Simulation summary

SCAN+rVV10 run on Fe2GePY (I4mm) finished: DOS within ~0.4 eV of EF = 0.589 states/eV per atom
HSEsol run on Ba3MgAg2 (P4/mmm), Au substituting for Ag, 1 in 8 finished: DOS within ~0.4 eV of EF = 0.771 states/eV per atom
GAM run on Ga2SiO (Fdd2) finished: DOS within ~0.4 eV of EF = 0.095 states/eV per atom
DFT (r2SCAN) run on C54 TiSi2 (Fddd), Ag substituting for Ti, 1 in 12 finished: DOS within ~0.4 eV of EF = 0.341 states/eV per atom
DFT (r2SCAN) run on Co4CuNb (F-43m), neutral cobalt on the copper site, 24-site supercell finished: DOS within ~0.4 eV of EF = 0.994 states/eV per atom, spin polarization around the Fermi energy = -50.53 %, net spin magnetic moment per cell = 23.91 μB, largest local magnetic moment (spin contribution) = 1.782 μB
DFT (LDA) run on Co5Ge (Cmmm), neutral oxygen interstitial, 36-site supercell finished: DOS within ~0.4 eV of EF = 1.316 states/eV per atom, spin polarization around the Fermi energy = -39.27 %, net spin magnetic moment per cell = 36.44 μB, largest local magnetic moment (spin contribution) = 1.504 μB
r2SCAN+SOC run on Ba2Pd4AuGe3 (P-4m2), Hg substituting for Au, 1 in 4 finished: DOS within ~0.4 eV of EF = 0.496 states/eV per atom
HISS run on AuSi2SrZn (I-4m2), neutral strontium-site vacancy, 25-site supercell finished: DOS within ~0.4 eV of EF = 0.224 states/eV per atom